| Compound | Space group | System | Method | Remark | ²⁹Si Fermi contact term [MHz] | A_dip(²⁹Si) (A∥ = A_iso + 2A_dip) [MHz] |
|---|---|---|---|---|---|---|
| 4H-SiC | - | O_i–B_Si center, 4H polytype, charge 0, spin 1/2, on the hexagonal site of Si, about C1 symmetry, nucleus: Si with 4 C at 1.82 to 1.89 Å, 1.82 Å from the atom with the most spin, mean of 2 alike | PBEsol on HSE06 geometries | the isotropic part lacks core polarization | 23.7 | 0.52 |
| beta-Si3N4 | P63/m | C_i defect, charge +3, spin 1/2, about Cs symmetry, nucleus: Si with 4 N at 1.67 to 1.89 Å and 1 C at 2.18 Å, 2.18 Å from the atom with the most spin, mean of 2 alike | PBEsol on HSE06 geometries | the isotropic part lacks core polarization | -13.1 | -0.63 |
| diamond cubic Si | Fd-3m | Zn_Si defect, charge -1, spin 1/2, about Cs symmetry, nucleus: Si with 4 Si at 2.36 Å, 5.94 Å from the atom with the most spin, mean of 2 alike | r²SCAN on HSE06 geometries | the isotropic part lacks core polarization | -14.9 | -4.27 |
| sinoite (Si2N2O) | - | V_N–O_N center, charge +1, spin 1/2, about C1 symmetry, nucleus: Si with 1 O at 1.62 Å and 3 N at 1.71 to 1.73 Å, 3.0 Å from the atom with the most spin | r²SCAN on HSE06 geometries | this charge is never the stable one; the isotropic part lacks core polarization | -20.4 | -1.62 |
| low quartz (SiO2) | - | C_O defect, charge +1, spin 1/2, about C1 symmetry, nucleus: Si with 4 O at 1.59 to 1.67 Å, 2.84 Å from the atom with the most spin | DD-PBE0 on HSE06 geometries | this charge is never the stable one; the isotropic part lacks core polarization | 4.96 | 0.64 |
| HfSiO4 | I41/amd | vacancy of O next to a vacancy of Si, charge -1, spin 1/2, about C1 symmetry, nucleus: Si with 4 O at 1.62 to 1.63 Å, 5.46 Å from the atom with the most spin | HSE06 | this charge is never the stable one; the isotropic part lacks core polarization | -0.67 | -0.19 |